{"compound": "Mg3Si6As8", "space_group": "P4332", "method": "r2SCAN", "mean Mg Bader volume [Å^3]": 7.3, "mean Si Bader volume [Å^3]": 14.7, "mean As Bader volume [Å^3]": 35.7}
{"compound": "Ag2 Mg3 Zn9", "space_group": "Immm", "method": "r2SCAN", "mean Mg Bader volume [Å^3]": 7.3, "mean Ag Bader volume [Å^3]": 21.7, "mean Zn Bader volume [Å^3]": 18.9}
{"compound": "Cr1 Mn2 S6 Tl2", "space_group": "C2/m", "method": "r2SCAN", "mean Tl Bader volume [Å^3]": 29.2, "mean Mn Bader volume [Å^3]": 9.6, "mean Cr Bader volume [Å^3]": 9.7, "mean S Bader volume [Å^3]": 24.7}
{"compound": "FeNb4V3Se20", "space_group": "Pm", "method": "r2SCAN+rVV10", "mean Fe Bader volume [Å^3]": 10.9, "mean Nb Bader volume [Å^3]": 12.8, "mean V Bader volume [Å^3]": 10.1, "mean Se Bader volume [Å^3]": 25.7}